Simulation summary

Q: What does LDA give for Nb12O29 (space group C2/m) (+1.6% biaxial strain in the (100) plane, other dimensions held)?
A: The average DOS within approximately ±0.4 eV of the Fermi level is 0.173 states/eV per atom.

Task: estimate the PBEsol result for Ti₇CoCu₈ (space group Pmm2, #25) (under uniaxial strain of +3% in the [001] direction, other dimensions fixed).
Answer: average DOS within approximately ±0.4 eV of the Fermi level 0.678 states/eV per atom, E_strained − E_unstrained 6.363 meV atom⁻¹ and uniaxial tensile stress (negative in compression) 5.213 GPa

Task: estimate the TM result for W₂V₂STe₇ (space group P3m1, #156) (+2% isotropic strain within the (0001) plane).
Answer: average DOS within approximately ±0.4 eV of the Fermi level 0.293 states/eV per atom, spin polarization near EF -10.86 % and maximum local spin moment 0.996 μB

Q: What does TASK give for NbRu₅CoAl₅ (space group I4̄m2, #119) (P = 9 GPa)?
A: The average DOS within approximately ±0.4 eV of the Fermi level is 0.471 states/eV per atom.

Q: What does mBEEF give for AuCu3-type PuAl₃?
A: The average DOS within approximately ±0.4 eV of the Fermi level is 0.965 states/eV per atom and the maximum local spin moment is 5.408 μB.

Q: What does r2SCAN give for NbPtAg₃Pd (space group C2/m, #12)?
A: The average DOS within approximately ±0.4 eV of the Fermi level is 0.639 states/eV per atom and the total energy with respect to the Pm-ordered phase is 10.52 meV atom⁻¹.

Task: estimate the r2SCAN+rVV10 result for Sn₄Zn₄Te₃Se₅ (space group Cmm2, #35) (Cmm2-ordered, unlike-pair fraction 58%).
Answer: average DOS within approximately ±0.4 eV of the Fermi level 0.107 states/eV per atom

Task: estimate the r2SCAN+D3(BJ) result for Sn₄S₂Se₅Te (space group P3m1, #156).
Answer: average DOS within approximately ±0.4 eV of the Fermi level 0.138 states/eV per atom

Task: estimate the TM result for V₃Te₂Se₂ (space group C2/m, #12) (ferromagnetic).
Answer: average DOS within approximately ±0.4 eV of the Fermi level 0.525 states/eV per atom, spin polarization near EF 10.08 % and maximum local spin moment 1.683 μB

Task: estimate the HSE06 result for WAs (space group Cmcm, #63) (+1.5% isotropic strain within the (001) plane).
Answer: average DOS within approximately ±0.4 eV of the Fermi level 0.387 states/eV per atom, E_strained − E_unstrained 7.226 meV atom⁻¹ and direction-averaged in-plane stress σip (positive for tension) 4.733 GPa

Q: What does OFR2 give for CuFe6Ni7 (space group P4/mmm) (at 1.5 GPa)?
A: The average DOS within approximately ±0.4 eV of the Fermi level is 0.721 states/eV per atom, the spin polarization near EF is -47.38 % and the maximum local spin moment is 2.717 μB.

Task: estimate the PBEsol result for Nb₂MoWPt₂Al₁₀ (space group Fmm2, #42).
Answer: average DOS within approximately ±0.4 eV of the Fermi level 0.448 states/eV per atom

Q: What does PBEsol give for Hf₃TiC₂S₂ (space group P3̄m1, #164) (P3̄m1-ordered, unlike-pair fraction 5%)?
A: The average DOS within approximately ±0.4 eV of the Fermi level is 0.220 states/eV per atom and the total energy with respect to the P3m1-ordered phase is 0.377 meV atom⁻¹.

Q: What does PBEsol give for Cu₄Al (space group P2₁3, #198) (+1% isotropic strain within the (001) plane) (remark: doubtful)?
A: The average DOS within approximately ±0.4 eV of the Fermi level is 0.304 states/eV per atom and the E_strained − E_unstrained is 1.098 meV atom⁻¹.

Q: What does BEEF-vdW give for BaCu₄Se₃ (space group Cmcm, #63) (+1.5% isotropic strain within the (100) plane)?
A: The average DOS within approximately ±0.4 eV of the Fermi level is 0.071 states/eV per atom.

Task: estimate the PBEsol result for MnNi10 (space group C2/m).
Answer: average DOS within approximately ±0.4 eV of the Fermi level 1.438 states/eV per atom, spin polarization near EF -39.16 % and maximum local spin moment 3.029 μB

Q: What does PBEsol give for Co₂₁Ga₂B₆ (space group Fm3̄m, #225)?
A: The average DOS within approximately ±0.4 eV of the Fermi level is 1.173 states/eV per atom, the spin polarization near EF is -42.41 % and the maximum local spin moment is 1.613 μB.

Q: What does r2SCAN give for Ni₅Cu₄In₂Sb (space group P3m1, #156)?
A: The average DOS within approximately ±0.4 eV of the Fermi level is 0.624 states/eV per atom.

Q: What does r2SCAN give for Ca2V2Ni11Pd (space group I4/mmm) (at 6 GPa)?
A: The average DOS within approximately ±0.4 eV of the Fermi level is 0.795 states/eV per atom.

Task: estimate the HSE06 result for HfAlNbN3 (space group P-3m1) (P-3m1 order with 0% unlike pairs).
Answer: average DOS within approximately ±0.4 eV of the Fermi level 0.230 states/eV per atom

Task: estimate the r2SCAN result for Ba₂MnZn₂As₂O₂ (space group I4/mmm, #139) (magnetic moments reversed on every other (001) plane).
Answer: average DOS within approximately ±0.4 eV of the Fermi level 0.068 states/eV per atom and maximum local spin moment 4.335 μB

Task: estimate the SCAN result for Pd₃Te₈ (space group R3̄, #148) (P = 4 GPa).
Answer: average DOS within approximately ±0.4 eV of the Fermi level 0.478 states/eV per atom

Task: estimate the r2SCAN result for Ti₃AlN₂ MAX phase.
Answer: average DOS within approximately ±0.4 eV of the Fermi level 0.439 states/eV per atom, Voigt–Reuss–Hill shear modulus 136.1 GPa, Hill-averaged Young's modulus 330.5 GPa, C11 371.3 GPa, C12 93.81 GPa and C13 112.8 GPa

Q: What does HSE06 give for Ca₃SnGe₅P₆ (space group Cm, #8)?
A: The average DOS within approximately ±0.4 eV of the Fermi level is 0.072 states/eV per atom.